Calculated properties

K3Ba2CaBi3 [Imm2] by vdW-DF-cx -> computed VBM–CBM gap 0.70 eV